First-principles data

According to LAK ΔSCF on r2SCAN geometries, a Ga atom (neighbours O at 1.95, 2.01, 2.01, 2.02 and 2.34 Å; H at 1.54 Å; nearest metal Ga at 2.94 Å; 1.54 Å from the defect) at an O vacancy holding one H (charge -1; as H on metal; the missing O was bonded to 3 Ga; nearest metals Ga at 1.7 Å, Ga at 1.7 Å, Ga at 2.0 Å, Ga at 3.3 Å and Ga at 3.3 Å) in Ga2O3 in the amorphous state (remark: not checked against measurements; a learned potential made the glass; metals trap two of the electrons; without the cell's charged background, about 0.2 eV higher per unit of positive charge) has a Ga 2p XPS binding energy shift vs. the mean over Ga atoms in the defect-free film of -0.60 eV.